Simulation summary

compound & space group & case & theory & ²⁷Al CQ [MHz] & integrated spin magnetization in the atom's Voronoi volume [electrons] \\
\hline
theta-Al2O3 & C2/m & N on O's site, charge +2, spin 1/2, on the O site with 3 Al at a mean 1.83 Å, about C1 symmetry, nucleus: Al with 5 O at 1.85 to 2.01 Å and 1 N at 2.08 Å, 2.08 Å from the atom with the most spin & PBEsol on HSE06 geometries & -2.52 & 0.001 \\